| formula | space group | observed | functional | remark | result |
|---|---|---|---|---|---|
| bismuthinite (bismuth trisulfide) | Pnma | - | B3LYP | - | maximum Gamma-point phonon wavenumber with the LO-TO correction 309 cm⁻¹ |
| SiP2O7 | Pa-3 | - | PBE+D3 | - | maximum Gamma-point phonon wavenumber with the LO-TO correction 1319 cm⁻¹ |
| perovskite KCoF3 | Pm-3m | - | PBE+U | - | maximum Gamma-point phonon wavenumber with the LO-TO correction 474 cm⁻¹ |
| rutile manganese difluoride | - | - | DFT-LDA | - | maximum Gamma-point phonon wavenumber with the LO-TO correction 490 cm⁻¹ |
| KV4O10 | Cmcm | - | r2SCAN+U | the same as without the splitting, since it is a metal in r²SCAN+U | maximum Gamma-point phonon wavenumber with the LO-TO correction 1078 cm⁻¹ |
| K2CrO4 | Pnma | - | r2SCANh | - | maximum Gamma-point phonon wavenumber with the LO-TO correction 1012 cm⁻¹ |
| rock-salt lead(II) telluride | - | zone-centre LO phonon 114 cm⁻¹ (NaCl type, 300 K) | revPBE+D3 | - | maximum Gamma-point phonon wavenumber with the LO-TO correction 118 cm⁻¹; long-wavelength LO phonon frequency ω_LO 118 cm⁻¹ |
| 211 MAX phase Ti₂AlC | - | - | vdW-DF-cx | the same as without the splitting, since it is a metal in vdW-DF-cx | maximum Gamma-point phonon wavenumber with the LO-TO correction 659 cm⁻¹ |